Simulation summary

LDA predicts that titanium molybdenum nitride (TiMoN$_2$) (P6$_3$/mmc) ((0001) biaxial strain, ε = -2%) has an a of 2.761 Å, a unit cell dimension c of 11.09 Å, a calculated density of 7.791 g/cm^3, an average nearest-neighbor distance of 2.107 Å, a minimum first-shell distance around Ti of 2.125 Å and a maximum first-shell bond length around titanium of 2.125 Å.

PBEsol predicts that YAlO3 (R32) (-3% uniaxial strain along [0001]) has an a of 5.377 Å, a unit cell dimension c of 13.36 Å, a calculated density of 4.883 g/cm^3, an average nearest-neighbor distance of 1.999 Å, a minimum first-shell distance around O of 1.967 Å and a maximum first-shell bond length around oxygen of 2.129 Å. Experimentally, unstrained YAlO3 (perovskite, Pnma) has a density of 5.35 g/cm³ (from unit-cell volume).

PBEsol predicts that K2Sn2Se5 (C2/c) has an a of 11.55 Å, a b-axis length of 8.204 Å, a unit cell dimension c of 11.88 Å, a calculated density of 4.403 g/cm^3, an average nearest-neighbor distance of 2.724 Å and a lattice parameter β (conventional cell) of 107.8 degrees.

PBE gives an ultrathin sheet of cobalt nickel bromide (CoNiBr$_4$) (remark: doubtful) an a of 3.712 Å.

PBE predicts that molybdenum cobalt silicide (MoCoSi) (P-62m) (-0.75% [11-20] uniaxial strain) has an a of 6.023 Å, a unit cell dimension c of 3.640 Å, a calculated density of 8.005 g/cm^3, an average nearest-neighbor distance of 2.370 Å, a minimum first-shell distance around Mo of 2.497 Å and a maximum first-shell bond length around molybdenum of 3.141 Å.

PBEsol predicts that magnesium cadmium zinc oxide (MgCd$_2$ZnO$_4$) (P3m1) ((0001) biaxial strain, ε = -1.5%) has an a of 3.345 Å, a unit cell dimension c of 11.38 Å, a calculated density of 5.702 g/cm^3, an average nearest-neighbor distance of 2.036 Å, a minimum first-shell distance around O of 1.938 Å and a maximum first-shell bond length around oxygen of 2.196 Å.

PBE+D3(BJ) predicts that B$_2$NP (Pmm2) has an a of 2.825 Å, a b-axis length of 6.742 Å, a unit cell dimension c of 5.032 Å, a calculated density of 2.308 g/cm^3 and an average nearest-neighbor distance of 1.557 Å.

PBEsol predicts that Cu (under 9 GPa) has an a of 3.509 Å, a calculated density of 9.766 g/cm^3, an average nearest-neighbor distance of 2.482 Å, a minimum first-shell distance around Cu of 2.482 Å, a maximum first-shell bond length around copper of 2.482 Å and a volume strain ε$_V$ of -4.696 %. When Cu (Fm-3m) at ambient pressure is measured, the density is 8900 kg/m³, or 8.9 g/cm³ (300 K). When Cu (cubic, Fm-3m) at ambient pressure is measured, a = 3.61 Å.

r2SCAN predicts that B11 AgTi (P4/nmm) ((110) biaxial strain, ε = -0.8%) has an a of 2.904 Å, a unit cell dimension c of 8.084 Å, a calculated density of 7.587 g/cm^3, an average nearest-neighbor distance of 2.833 Å, a minimum first-shell distance around Ag of 2.892 Å and a maximum first-shell bond length around silver of 2.931 Å. Experiment gives unstrained AgTi (tP4, P4/nmm) a = 4.11 Å.

PBE predicts that Rh2O3 (R-3c) (+1% biaxial strain in the (0001) plane) has an a of 5.227 Å, a unit cell dimension c of 13.85 Å, a calculated density of 7.714 g/cm^3, an average nearest-neighbor distance of 2.058 Å, a minimum first-shell distance around O of 2.058 Å and a maximum first-shell bond length around oxygen of 2.087 Å. As measured, unstrained Rh2O3 (I, corundum, R-3c) has a = 5.127 Å (298 K). As measured, unstrained Rh2O3 (hexagonal, R-3c) has a density of 8.2 g/cm³ (298 K).

r2SCAN predicts that PbBaPBr (Pmm2) has an a of 4.264 Å, a b-axis length of 5.275 Å, a unit cell dimension c of 7.950 Å, a calculated density of 4.229 g/cm^3 and an average nearest-neighbor distance of 2.915 Å.

PBEsol predicts that platinum mercury oxide (PtHgO$_2$) (P2$_1$/c) (-2% [010] uniaxial strain) has an a of 5.072 Å, a b-axis length of 4.374 Å, a unit cell dimension c of 5.440 Å, a calculated density of 11.99 g/cm^3, an average nearest-neighbor distance of 2.029 Å and a minimum first-shell distance around O of 1.993 Å.